DFT results

At the LDA level, monoclinic Sr4Zn2N2AsP (Pm, #6) (remark: doubtful: it includes the strain energy of another functional's geometry) shows a ΔE_mix vs. P21/m Sr2ZnNAs and P21/m Sr2ZnNP of 1.558 meV/atom.